DFT results

| Crystal | Case | Functional | Remark | Result |
|---|---|---|---|---|
| free-standing (100) slab of polar orthorhombic (Pca21) ZrO2 with 2 cation layers | polarization along c, fluorine substituted for oxygen 2:1 on both surfaces, 2 O replaced per surface per 26 Å² cell | r²SCAN+rVV10 | not checked against measurements; the k-mesh can miss a band edge | mean ionization potential (IP) of the top and bottom surfaces 9.70 eV; electron affinity averaged over both surfaces 4.75 eV; calculated bandgap energy (counting any surface states) 4.95 eV |
| Si(111), with one H on each top Si atom | etch step (*Si)SiH(OH)2 → *SiH + Si(OH)2(g) (Si(OH)2 leaving), 1.15 nm² cell | ωB97M-V//r²SCAN+rVV10 | not checked against measurements | ΔE_rxn (to adsorbed products) 1.29 eV |
| an O vacancy holding one H in amorphous In-Ga oxide (In:Ga = 2:1) | mean over sites | HISS + transition-state theory with r²SCAN prefactors | a learned potential made the glass; not checked against measurements; in r2SCAN it would probably ionise first at some sites | log10 of the rate in Hz at 100 °C for the lowest-barrier hop that takes H off a metal and into a hydroxyl, charge +1 -5.6; log10 of the rate in Hz at 250 °C for the lowest-barrier hop that takes H off a metal and into a hydroxyl, charge +1 -0.3; log10 of the rate in Hz at 400 °C for the lowest-barrier hop that takes H off a metal and into a hydroxyl, charge +1 2.8 |
| breakdown of Al(C2H5)3Br already adsorbed on Al/Sc-terminated Al3Sc(111) into Al(C2H5)2Br* and C2H5* | - | rev-vdW-DF2 | this method missed its lab check; DFT didn't follow the whole path | intrinsic activation energy of the surface step, from the adsorbed reactant 0.32 eV |